At the ωB97X-D3(BJ) level, the gas-phase protolysis PtCl2(CO)2 + PH3 → Pt(PH2)Cl(CO)2 + HCl shows a length of the newly formed Pt–P bond in the first product of 2.34 Å, a Mayer bond order of the first product's new platinum–phosphorus bond of 0.90, a Hirshfeld charge of Pt in the first product of 0.25 e, a newly formed H–Cl bond distance in product 2 of 1.28 Å and a Mayer's bond order for the new hydrogen-chlorine bond in the second-listed product of 0.99.